SrTiN2(001) with a CdZnTe2(001) [zincblende (100)] overlayer
functional: r2SCAN+rVV10 with HSE06 band edges
valence band offset of CdZnTe2 with respect to SrTiN2: 0.30 eV
conduction band offset of CdZnTe2 with respect to SrTiN2: -0.09 eV

R-3m RbLaSe2(11-20) on Fm-3m SrO(100)
functional: r2SCAN+rVV10 with HSE06 band edges
valence band offset of RbLaSe2 with respect to SrO: 1.20 eV
conduction band offset of RbLaSe2 with respect to SrO: -0.70 eV

AgInSe2(110) with an InAs(110) overlayer
functional: r2SCAN+rVV10 with HSE06 band edges
remark: not checked against measurements
valence band offset of InAs with respect to AgInSe2: 0.48 eV
conduction band offset of InAs with respect to AgInSe2: -0.12 eV

Pca21 HfO2(110) on R3m BaTiO3(11-20)
functional: r2SCAN+rVV10 with HSE06 band edges
valence band offset of HfO2 with respect to BaTiO3: -0.76 eV
conduction band offset of HfO2 with respect to BaTiO3: 1.61 eV

SiO2(100) [P4_12_12] with a rhombohedral GeTe(11-20) overlayer
functional: r2SCAN+rVV10 with HSE06 band edges
valence band offset of GeTe with respect to SiO2: 4.23 eV
conduction band offset of GeTe with respect to SiO2: -2.62 eV

K2PtCl6(111) with a BAs(111)B overlayer
functional: r2SCAN+rVV10 with HSE06 band edges
valence band offset of BAs with respect to K2PtCl6: 2.20 eV
conduction band offset of BAs with respect to K2PtCl6: 1.03 eV

SrMg2Bi2(10-11) with a cubic GaN(110) overlayer
functional: r2SCAN+rVV10 with HSE06 band edges
valence band offset of GaN with respect to SrMg2Bi2: -2.24 eV
conduction band offset of GaN with respect to SrMg2Bi2: 0.20 eV

SrBiO3(010) with a Pb2ZrTiO6(100) [perovskite (110)] overlayer
functional: r2SCAN+rVV10 with HSE06 band edges
valence band offset of Pb2ZrTiO6 with respect to SrBiO3: -0.77 eV

I-42d CuAlSe2(110) on F-43m ZnSe(110)
functional: r2SCAN+rVV10
valence band offset of CuAlSe2 with respect to ZnSe: 0.72 eV

SiS2(110) with a Bi2O2Se(103) overlayer
functional: r2SCAN+rVV10 with HSE06 band edges
valence band offset of Bi2O2Se with respect to SiS2: 1.52 eV

KH(110) with a NbBO4(100) overlayer
functional: r2SCAN+rVV10 with HSE06 band edges
valence band offset of NbBO4 with respect to KH: -0.79 eV
conduction band offset of NbBO4 with respect to KH: -0.99 eV

MgF2(100) with a rhombohedral Al2O3(01-12) overlayer
functional: r2SCAN+rVV10 with HSE06 band edges
valence band offset of Al2O3 with respect to MgF2: 2.58 eV
conduction band offset of Al2O3 with respect to MgF2: 1.14 eV

Ca3VN3(100) with an AgYTe2(001) overlayer
functional: r2SCAN+rVV10 with HSE06 band edges
valence band offset of AgYTe2 with respect to Ca3VN3: -0.21 eV
conduction band offset of AgYTe2 with respect to Ca3VN3: -0.68 eV

AlP(110) with a CuAlS2(101) overlayer
functional: r2SCAN+rVV10 with HSE06 band edges
valence band offset of CuAlS2 with respect to AlP: 0.02 eV
conduction band offset of CuAlS2 with respect to AlP: 0.89 eV

LaN(100) with a cubic ZnS(100) overlayer
functional: r2SCAN+rVV10 with HSE06 band edges
valence band offset of ZnS with respect to LaN: -0.89 eV
conduction band offset of ZnS with respect to LaN: 1.87 eV

ZrS3(001) with a Ba2TiO4(10-1) overlayer
functional: r2SCAN+rVV10 with HSE06 band edges
valence band offset of Ba2TiO4 with respect to ZrS3: 0.13 eV
conduction band offset of Ba2TiO4 with respect to ZrS3: 3.93 eV

SrP(10-10) with a Si(100) overlayer
functional: r2SCAN+rVV10 with HSE06 band edges
valence band offset of Si with respect to SrP: -0.22 eV
conduction band offset of Si with respect to SrP: -0.24 eV

Y3TaO7(100) with a GeSe(001) overlayer
functional: r2SCAN+rVV10 with HSE06 band edges
valence band offset of GeSe with respect to Y3TaO7: 3.49 eV
conduction band offset of GeSe with respect to Y3TaO7: -0.25 eV

cubic LaAlO3(110) with a trigonal Si3N4(10-10) overlayer
functional: r2SCAN+rVV10 with HSE06 band edges
valence band offset of Si3N4 with respect to LaAlO3: 2.41 eV
conduction band offset of Si3N4 with respect to LaAlO3: 3.68 eV

Ia-3 Pr2O3(110) on R-3c LaAlO3(10-14)
functional: r2SCAN+rVV10 with HSE06 band edges
remark: 4f levels left out
valence band offset of Pr2O3 with respect to LaAlO3: 0.09 eV
conduction band offset of Pr2O3 with respect to LaAlO3: -0.11 eV

AlAs(110) with a GdTaO4(001) overlayer
functional: r2SCAN+rVV10 with HSE06 band edges
remark: 4f levels left out
valence band offset of GdTaO4 with respect to AlAs: -3.67 eV
conduction band offset of GdTaO4 with respect to AlAs: -0.05 eV

ZnSnAs2(110) with an AlGaAs2(100) [zincblende (110)] overlayer
functional: r2SCAN+rVV10 with HSE06 band edges
remark: not checked against measurements
valence band offset of AlGaAs2 with respect to ZnSnAs2: -0.42 eV
conduction band offset of AlGaAs2 with respect to ZnSnAs2: 0.68 eV

AlGaAs2(100) [zincblende (110)] with a BeTe(110) overlayer
functional: HSE06
remark: not checked against measurements
valence band offset of BeTe with respect to AlGaAs2: 0.00 eV
conduction band offset of BeTe with respect to AlGaAs2: 0.62 eV

AlInAs2(100) [zincblende (110)] with an InGaP2(112) [zincblende (110)] overlayer, fit 4
functional: r2SCAN+rVV10 with HSE06 band edges
remark: not checked against measurements
valence band offset of InGaP2 with respect to AlInAs2: -0.27 eV
conduction band offset of InGaP2 with respect to AlInAs2: 0.12 eV

Fm-3m BaO(100) on F-43m BP(100)
functional: r2SCAN+rVV10 with HSE06 band edges
valence band offset of BaO with respect to BP: -2.28 eV
conduction band offset of BaO with respect to BP: -1.00 eV

I-42m Ag2ZnSnS4(103) on P21/m TiS3(101)
functional: r2SCAN+rVV10 with HSE06 band edges
valence band offset of Ag2ZnSnS4 with respect to TiS3: 0.03 eV
conduction band offset of Ag2ZnSnS4 with respect to TiS3: 0.27 eV

AgScO2(0001) with a CsICl2(01-12) overlayer
functional: r2SCAN+rVV10 with HSE06 band edges
valence band offset of CsICl2 with respect to AgScO2: -0.69 eV
conduction band offset of CsICl2 with respect to AgScO2: -1.01 eV

KN3(001) with a ZnSe2(100) overlayer
functional: r2SCAN+rVV10 with HSE06 band edges
valence band offset of ZnSe2 with respect to KN3: 2.23 eV
conduction band offset of ZnSe2 with respect to KN3: -1.64 eV

ZnGeO3(0001) with a PbS(111) overlayer
functional: r2SCAN+rVV10 with HSE06 band edges
valence band offset of PbS with respect to ZnGeO3: 2.90 eV

P-3m1 ZrSe2(0001) on Pm-3m CsHgF3(100)
functional: r2SCAN+rVV10 with HSE06 band edges
valence band offset of ZrSe2 with respect to CsHgF3: 0.27 eV
conduction band offset of ZrSe2 with respect to CsHgF3: -1.22 eV

I-42d CdSnP2(101) on I-42d CdSiAs2(101)
functional: HSE06
remark: not checked against measurements
valence band offset of CdSnP2 with respect to CdSiAs2: -0.17 eV
conduction band offset of CdSnP2 with respect to CdSiAs2: -0.43 eV

Pnnm FeAs2(001) on P-3m1 Mg3Nb6O11(0001)
functional: r2SCAN+rVV10 with HSE06 band edges
valence band offset of FeAs2 with respect to Mg3Nb6O11: -0.36 eV
conduction band offset of FeAs2 with respect to Mg3Nb6O11: -0.22 eV